{"formula": "orthorhombic ZrPtNiSi2", "sg": "F222", "xc": "DFT (r2SCAN)", "electronic DOS in a window of about ±0.4 eV centered on the Fermi energy [states/eV per atom]": 0.565}
{"formula": "orthorhombic TiIrO4", "sg": "Pmmm", "case": "neutral Ti monovacancy (VTi) (site 1 of 2), 24-atom supercell", "xc": "DFT-PBE", "remark": "doubtful", "electronic DOS in a window of about ±0.4 eV centered on the Fermi energy [states/eV per atom]": 0.548}
{"formula": "MgAl2", "sg": "I4/mmm", "case": "neutral Al-on-Mg antisite, 27-atom cell", "xc": "DFT-PBEsol", "electronic DOS in a window of about ±0.4 eV centered on the Fermi energy [states/eV per atom]": 0.399}
{"formula": "trigonal ScNbS2Se2", "sg": "P3m1", "case": "neutral S on the Se site (SSe) (next to 3 Sc), 24-atom supercell", "xc": "DFT (LDA)", "electronic DOS in a window of about ±0.4 eV centered on the Fermi energy [states/eV per atom]": 0.706}
{"formula": "T2-V5B2Si", "case": "C-on-B substitution (C_B), C doping level: 12.5%", "xc": "DFT (r2SCAN)", "electronic DOS in a window of about ±0.4 eV centered on the Fermi energy [states/eV per atom]": 0.370}
{"formula": "orthorhombic Li2FeCl4", "sg": "Cmmm", "case": "neutral Cl on the Li site (ClLi), 28-atom supercell", "xc": "DFT-PBEsol", "electronic DOS in a window of about ±0.4 eV centered on the Fermi energy [states/eV per atom]": 0.388, "spin polarization P close to the Fermi level [%]": -56.99, "total spin magnetic moment of the cell [Bohr magnetons]": 17.69, "largest local magnetic moment (spin contribution) [Bohr magnetons]": 3.608}
{"formula": "trigonal HfNbS4", "sg": "P-3m1", "case": "Ta-on-Nb substitution (TaNb), 1-in-4 replacement", "xc": "r2SCAN+rVV10", "electronic DOS in a window of about ±0.4 eV centered on the Fermi energy [states/eV per atom]": 0.322}
{"formula": "monoclinic PdPtGeSi", "sg": "Pm", "xc": "WC", "electronic DOS in a window of about ±0.4 eV centered on the Fermi energy [states/eV per atom]": 0.261}
{"formula": "orthorhombic Ti2WNbSi4", "sg": "Pmm2", "xc": "DFT-PBE", "electronic DOS in a window of about ±0.4 eV centered on the Fermi energy [states/eV per atom]": 0.515}
{"formula": "monoclinic Ta2W4CN5", "sg": "Cm", "xc": "DFT (LDA)", "electronic DOS in a window of about ±0.4 eV centered on the Fermi energy [states/eV per atom]": 0.396}
{"formula": "orthorhombic IrCu3Al8", "sg": "C222", "xc": "DFT (r2SCAN)", "electronic DOS in a window of about ±0.4 eV centered on the Fermi energy [states/eV per atom]": 0.345}
{"formula": "hexagonal IrRhPt6", "sg": "P-6m2", "case": "neutral Pt monovacancy (VPt) (site 1 of 2), 24-atom supercell", "xc": "DFT (r2SCAN)", "remark": "doubtful: the cells may differ in a second way, such as a distortion that only some of them made, so their differences needn't come from the stated change", "electronic DOS in a window of about ±0.4 eV centered on the Fermi energy [states/eV per atom]": 1.076}
{"formula": "cubic ordered Sn0.5Ge0.5", "sg": "F-43m", "xc": "SCAN", "electronic DOS in a window of about ±0.4 eV centered on the Fermi energy [states/eV per atom]": 0.059}
{"formula": "TiN", "case": "neutral N self-interstitial (N_i), 32-atom supercell", "xc": "DFT-PBE", "electronic DOS in a window of about ±0.4 eV centered on the Fermi energy [states/eV per atom]": 0.380}
{"formula": "rhombohedral MgRuN2", "sg": "R3m", "xc": "DFT-PBE", "electronic DOS in a window of about ±0.4 eV centered on the Fermi energy [states/eV per atom]": 0.603}
{"formula": "SnSi2Ge3", "sg": "P3m1", "case": "In substituting for Sn, 1 in 4", "xc": "DFT-PBE", "electronic DOS in a window of about ±0.4 eV centered on the Fermi energy [states/eV per atom]": 0.106}
{"formula": "Si4GeCSn2", "sg": "Cm", "xc": "DFT (r2SCAN)", "electronic DOS in a window of about ±0.4 eV centered on the Fermi energy [states/eV per atom]": 0.102, "Si2GeSn–Si2CSn mixing energy (Cm endmembers as reference) [meV per atom]": 4.081}
{"formula": "Hf3Ta2C5", "sg": "Immm", "xc": "DFT (r2SCAN)", "electronic DOS in a window of about ±0.4 eV centered on the Fermi energy [states/eV per atom]": 0.226}
{"formula": "trigonal Pt2Si", "sg": "P31m", "xc": "DFT-PBE", "electronic DOS in a window of about ±0.4 eV centered on the Fermi energy [states/eV per atom]": 0.199}
{"formula": "B1 TaC", "case": "neutral Ta monovacancy (VTa), 32-atom supercell", "xc": "DFT (r2SCAN)", "electronic DOS in a window of about ±0.4 eV centered on the Fermi energy [states/eV per atom]": 0.281}
{"formula": "rhombohedral CSi3", "sg": "R3m", "case": "neutral Si monovacancy (VSi) (next to 3 C), 28-atom supercell", "xc": "GFN1-xTB (tight binding)", "remark": "doubtful: it relaxed to a cell whose proportions differ from the given one's by over 8%", "electronic DOS in a window of about ±0.4 eV centered on the Fermi energy [states/eV per atom]": 0.114}
{"formula": "orthorhombic ThWB4", "sg": "Cmmm", "case": "Ta-on-W substitution (TaW), 1-in-4 replacement", "xc": "DFT-PBEsol", "electronic DOS in a window of about ±0.4 eV centered on the Fermi energy [states/eV per atom]": 0.244}
{"formula": "ZrBr3", "sg": "P63/mcm", "case": "neutral Zr vacancy, 24-atom cell", "xc": "optB88-vdW", "remark": "doubtful: the average over energy may be far from the value at the Fermi level itself, and can even change the other way", "electronic DOS in a window of about ±0.4 eV centered on the Fermi energy [states/eV per atom]": 0.024}
{"formula": "hexagonal TaNbW2S4Se4", "sg": "P-6m2", "xc": "GFN1-xTB (tight binding)", "electronic DOS in a window of about ±0.4 eV centered on the Fermi energy [states/eV per atom]": 0.540, "max. Γ phonon freq. (computed cell) [cm⁻¹]": 356.8}